Calculated properties

rhombohedral Bi₂Ba₃ in R3̄ by PET-OMat-S (machine-learned potential) -> wavenumber of the lowest-lying optical phonon at the Brillouin zone centre (negative if imaginary) 37.69 1/cm
monoclinic AgYCaS₃ in C2/m by GGA-PBEsol -> wavenumber of the lowest-lying optical phonon at the Brillouin zone centre (negative if imaginary) 15.63 1/cm
rhombohedral SnLa₂BaO₆ in R3 by GGA-PBEsol -> elastic tensor component C33 98.68 GPa, elastic tensor component C44 34.02 GPa, isotropic Poisson ratio (VRH) 0.347, aggregate compressional wave velocity V_P 4.825 km s⁻¹, S-wave velocity of the polycrystalline material 2.335 km s⁻¹, Debye temperature from elastic wave velocities 306.2 K
tetragonal K₂CsOI in P4/mmm by HSE -> theoretical electronic band gap 1.63 eV